| Compound | Symmetry | Case | experiment | Functional | Formation energy [eV/atom] |
|---|---|---|---|---|---|
| Cr2Si5O12 | P1 | - | - | r2SCAN+U | -2.79 |
| scandium nickel phosphide ScNi₄P₂ | R-3m | - | - | r²SCAN | -0.73 |
| rubidium platinum chromium selenide Rb₂PtCr₂Se₄ | Fmmm | - | - | r2SCAN+rVV10 | -0.90 |
| KBaZnInO₄ | I-4 | - | - | r2SCANh | -1.94 |
| aluminum tungsten nitride Al₂W₃N₆ | P6₃/mcm | - | - | r²SCAN | -0.97 |
| tungsten copper silicide WCuSi | Pbcm | - | - | r²SCAN | -0.10 |
| HBO₂ | P3₂ | - | HBO2 (phase not stated): formation enthalpy -2.0801 eV/atom (298 K) | r2SCAN+rVV10 | -1.97 |
| aluminum tungsten oxide Al₂WO₆ | P-31m | - | - | r²SCAN | -2.85 |
| K₂ScIO₆ | Fm-3m | - | - | r²SCAN | -1.83 |
| indium tin oxide In₂SnO₅ | P-1 | no spin | - | r2SCAN+rVV10 | -1.88 |
| ZrNbAl intermetallic | P6mm | no spin | - | r²SCAN | -0.36 |
| yttrium scandium telluride YSc₃Te₆ | Pm | - | - | r2SCAN+rVV10 | -1.46 |
| AlGeBi | Cc | - | - | r2SCAN+rVV10 | 0.08 |
| lithium iron ruthenium oxide Li₂Fe₂Ru₂O₉ | Pbcn | - | - | r²SCAN | -1.52 |
| strontium copper oxide SrCu₃O₄ | Pmmm | - | - | r2SCAN+U | -1.35 |
| Lu4FeVO10 | P1 | - | - | r2SCAN+U | -3.25 |